We ran PBEsol on tetragonal Cu4BN2Cl (space group P4/mmm) (remark: without LO-TO splitting) and found that its top optical phonon is 1337 cm-1.